Calculated properties

| Formula | Space group | Case | Functional | Remark | Result |
|---|---|---|---|---|---|
| ordered LiSr₀.₅Ca₀.₅MgSiN₃ | C2 | - | PBEsol | - | reciprocal of the direction-averaged inverse hole effective mass 1.326 m0; G_VRH 67.98 GPa; aggregate Young's modulus Y (VRH) 167.8 GPa; Γ-point frequency of the computational cell's topmost phonon branch 909.0 cm^-1; formation energy referenced to the C2/m phases of LiCaMgSiN₃ and LiSrMgSiN₃ 2.071 meV per atom; Poisson's ratio (Hill) 0.234 |
| diindium pentatelluride(II) | - | 2D sheet, 1 layer | rVV10 | - | reciprocal of the direction-averaged inverse hole effective mass 0.915 m0 |
| YTlSSe | P6₃mc | - | PBEsol | - | reciprocal of the direction-averaged inverse hole effective mass 0.288 m0; G_VRH 25.27 GPa; aggregate Young's modulus Y (VRH) 64.23 GPa; c11 79.13 GPa; c12 28.78 GPa |
| HBiSe₂O₆ | Cmc2₁ | - | PBEsol+D3(BJ) | - | reciprocal of the direction-averaged inverse hole effective mass 1.931 m0 |
| Mg4ZnCdO6 | Pm | - | optPBE-vdW | doubtful | reciprocal of the direction-averaged inverse hole effective mass 1.330 m0 |
| ordered GeS₀.₃₇₅Se₀.₃₇₅Te₀.₂₅ | Cm | - | r2SCAN+SOC | - | reciprocal of the direction-averaged inverse hole effective mass 0.891 m0 |
| Ag₂SnSSe₂ | Cmc2₁ | - | r2SCAN+rVV10 | doubtful: the gap is so narrow that the bands may be inverted | reciprocal of the direction-averaged inverse hole effective mass 1.283 m0 |
| ScBi₂SbSe₆ | Cm | - | r2SCAN-L | - | reciprocal of the direction-averaged inverse hole effective mass 0.691 m0 |
| Nb₂SbO₇F | Cmmm | - | SCAN+rVV10 | - | reciprocal of the direction-averaged inverse hole effective mass 2.177 m0 |
| Ca₆HfSe₂S₆ | Fm-3m | - | r²SCAN | - | reciprocal of the direction-averaged inverse hole effective mass 0.639 m0; G_VRH 35.76 GPa; aggregate Young's modulus Y (VRH) 87.44 GPa; c11 114.9 GPa; c12 21.38 GPa; c44 29.84 GPa |
| BeZnS₂ | Pna2₁ | - | r²SCAN | - | reciprocal of the direction-averaged inverse hole effective mass 0.579 m0 |
| Sn₂PtSe₆ | R-3 | 2D sheet, 1 layer | LDA | - | reciprocal of the direction-averaged inverse hole effective mass 0.676 m0 |
| ScSeCl | Pmmn | 2D sheet, 1 layer | rVV10 | - | reciprocal of the direction-averaged inverse hole effective mass 0.349 m0 |
| ordered Zn₀.₅Cd₀.₅InGaSe₂Te₂ | C2 | - | PBEsol | - | reciprocal of the direction-averaged inverse hole effective mass 0.192 m0; formation energy referenced to the C2 phases of CdInGaSe₂Te₂ and ZnInGaSe₂Te₂ 2.629 meV per atom |
| MgCd2HgSe4 | I-42m | - | LDA | - | reciprocal of the direction-averaged inverse hole effective mass 0.178 m0 |
| Cs₂Na₄CuAgO₄ | Cmmm | - | MS1 | doubtful | reciprocal of the direction-averaged inverse hole effective mass 3.036 m0 |